DFT results

| Formula | Symmetry | Functional | Remark | Formation energy from the elements [eV atom⁻¹] |
|---|---|---|---|---|
| W2Nb | Cmmm | PET-OMat-S (machine-learned potential) | - | -0.04 |
| Al5P2AsSb2 | R3m | optB86b-vdW | doubtful: it includes the strain energy of another functional's geometry | -0.35 |